We ran LDA on SnSSe/HfSe$_2$ heterobilayer (top/bottom) in AbC/BaC stacking, upper layer Se-Sn-S bottom to top (site letters run upward, cations lowercase and anions uppercase, layers constrained to equal in-plane lattice constants) (remark: not checked against measurements) and found that its valence band maximum relative to the vacuum above is -5.962 eV and its conduction band minimum relative to the vacuum above is -5.749 eV. We ran HSE06 on r²SCAN+rVV10 geometries on a bilayer of H-WSTe (Te-W-S from the bottom) on H-WSTe (S-W-Te from the bottom) in AbA CbC stacking (stacking listed bottom to top, anions in uppercase) (remark: not checked against measurements) and found that its valence band maximum relative to the vacuum above (at Γ) is -6.091 eV, its share of the valence band maximum on layer 1 from the bottom is 50 %, its share of the valence band maximum on layer 2 from the bottom is 50 %, its conduction band minimum relative to the vacuum above (at 0.59 of the way from Γ to K) is -4.496 eV, its share of the conduction band minimum on layer 1 from the bottom is 50 % and its share of the conduction band minimum on layer 2 from the bottom is 50 %. When an α-In$_2$Se$_3$-type Al$_2$Se$_3$ bilayer with AcBbA BcCaB stacking and the fourfold-coordinated cations of both layers next to the interface (stacking listed bottom to top, anions in uppercase) is calculated with rev-vdW-DF2 with spin-orbit coupling (remark: not checked against measurements), the valence band maximum relative to the vacuum above (at Γ) is -6.568 eV, the share of the valence band maximum on layer 1 from the bottom is 99 %, the share of the valence band maximum on layer 2 from the bottom is 1 %, the conduction band minimum relative to the vacuum above (at M) is -5.099 eV, the share of the conduction band minimum on layer 1 from the bottom is 38 % and the share of the conduction band minimum on layer 2 from the bottom is 62 %. We ran optB86b-vdW on a bilayer of SnSSe (S-Sn-Se from the bottom) in AbC BcA stacking (stacking listed bottom to top, anions in uppercase) (remark: not checked against measurements) and found that its valence band maximum relative to the vacuum above is -5.859 eV and its conduction band minimum relative to the vacuum above is -5.383 eV. We ran rev-vdW-DF2 on a Ga$_2$SeTe bilayer of GaSe-type layers in AbbA BaaB stacking, the lower layer Se-Ga-Ga-Te and the upper Te-Ga-Ga-Se from the bottom (stacking listed bottom to top, anions in uppercase) (remark: not checked against measurements) and found that its valence band maximum relative to the vacuum above is -5.596 eV and its conduction band minimum relative to the vacuum above is -4.632 eV. When single-layer SnSe$_2$ stacked on polar single-layer CuBiP$_2$Se$_6$ (√3×√3 supercell stacked on 1×1 with a 30° rotation, lattice mismatch taken up by the polar layer, whose dipole points towards the SnSe$_2$ on its side with Cu) is calculated with rev-vdW-DF2 (remark: not checked against measurements), the valence band maximum relative to the vacuum above is -5.927 eV and the conduction band minimum relative to the vacuum above is -5.414 eV. When a 4-layer GaSe stack with AbbA BaaB AbbA BaaB stacking (stacking listed bottom to top, anions in uppercase) is calculated with optB86b-vdW (remark: not checked against measurements), the valence band maximum relative to the vacuum above is -5.421 eV and the conduction band minimum relative to the vacuum above is -4.283 eV. We ran r²SCAN+rVV10 on a bilayer of ZrSSe (Se-Zr-S from the bottom) on ZrS2 in AbC AbC stacking (sites lettered from the bottom, anions in capitals, strained to a common lattice) (remark: not checked against measurements) and found that its valence band maximum relative to the vacuum above (at Γ) is -6.163 eV, its share of the valence band maximum on layer 1 from the bottom is 0.00 %, its share of the valence band maximum on layer 2 from the bottom is 100 %, its conduction band minimum relative to the vacuum above (at M) is -5.235 eV, its share of the conduction band minimum on layer 1 from the bottom is 65 % and its share of the conduction band minimum on layer 2 from the bottom is 35 %.